First-principles data

H interstitial defect in the vicinity of the monoclinic ZrO2(001)/a-SiO2 interface, 0.1 Å into the amorphous SiO2 from interface 1, bonded to 1 O at charge +1, bonded to 1 Si + 1 Zr at charge -1 by HSE06 (remark: one site in one model; a metastable level; the H stays a proton, with its electrons on the stack's own atoms; a charge may be bound only by the small cell; this method missed its lab check) → E_t − E_V (0/-1, m-ZrO2) 3.71 eV, depth of the (0/-1) transition level below the m-ZrO2 conduction-band edge 1.50 eV, E(0/-1) − E_V, with E_V of amorphous SiO2 4.24 eV, thermodynamic transition level (0/-1), energy below the conduction band minimum of amorphous SiO2 3.23 eV